DFT results

## bare Mo(110), surface Mo atom (bonded to 10 Mo, and to Cl of the adsorbate; level with the adsorbate-free surface's top heavy atom; one of 7 alike) beside reacted SiCl4 (split into ClSi (on Mo) and 3 × Cl (on Mo)), coverage 0.89 per nm²
r2SCAN on r2SCAN+rVV10 geometries results
remark: other products may be lower
ground-state QTAIM charge of Mo: 0.13 e
Bader charge of Mo with the core hole (hole charge included): -0.29 e
peak-to-peak variation of the initial-state molybdenum 3d5/2 shift among like atoms: 0.11 eV